## Eu5Rh2 [C2/c]
r2SCAN+rVV10 results
largest atomic moment: 6.84 μB
magnetisation: 2.10 T
size of the spin polarisation at Fermi level: 41 %
lead of parallel spins over the best other order: 19 meV per magnetic atom

## Ba3CuAg [P21/m]
r2SCAN+rVV10 results
largest atomic moment: 0.05 μB
magnetisation: 0.02 T
size of the spin polarisation at Fermi level: 3 %

## Cu3NiO6 [Cmmm]
r²SCAN results
remark: the magnetic order is undecided
largest atomic moment: 0.95 μB
magnetisation: 0.26 T
size of the spin polarisation at Fermi level: 7 %
lead of parallel spins over the best other order: -2 meV per magnetic atom

## Cs24Cr7O24(AsO4) [P1]
HSE06 results
remark: the magnetic order is undecided
largest atomic moment: 2.10 μB
magnetisation: 0.02 T
lead of parallel spins over the best other order: -28 meV per magnetic atom

## YCoZn11 [C2/m]
r2SCAN+rVV10 results
largest atomic moment: 1.34 μB
magnetisation: 0.00 T
size of the spin polarisation at Fermi level: 0.00 %
lead of parallel spins over the best other order: -11 meV per magnetic atom

## CoW7(P2O7)8 [P-1]
r2SCAN+U results
remark: the magnetic order is undecided
largest atomic moment: 2.68 μB
magnetisation: 0.17 T
lead of parallel spins over the best other order: -1 meV per magnetic atom

## Fe15NiP64 [C2]
r²SCAN results
largest atomic moment: 0.79 μB
magnetisation: 0.00 T
lead of parallel spins over the best other order: -5 meV per magnetic atom

## Zr11Co4Al9 [Cmmm]
r²SCAN results
largest atomic moment: 0.97 μB
magnetisation: 0.00 T
size of the spin polarisation at Fermi level: 0.00 %
lead of parallel spins over the best other order: -29 meV per magnetic atom

## La2Co2Ag [Cmmm]
r²SCAN results
largest atomic moment: 1.54 μB
magnetisation: 0.00 T
size of the spin polarisation at Fermi level: 0.00 %
lead of parallel spins over the best other order: -29 meV per magnetic atom

## Bi5S8 [F-43m]
r2SCAN+rVV10 results
remark: the magnetic order is undecided
largest atomic moment: 0.11 μB
magnetisation: 0.03 T
size of the spin polarisation at Fermi level: 40 %

## hcp Y [P63/mmc]
r²SCAN results
largest atomic moment: 0.41 μB
magnetisation: 0.24 T
size of the spin polarisation at Fermi level: 7 %
lead of parallel spins over the best other order: 6 meV per magnetic atom

## Ag16Zn8CoSn7Te8S24 [Cm]
r2SCAN+rVV10 results
remark: the magnetic order is undecided
largest atomic moment: 2.33 μB
magnetisation: 0.03 T
size of the spin polarisation at Fermi level: 36 %
lead of parallel spins over the best other order: 1 meV per magnetic atom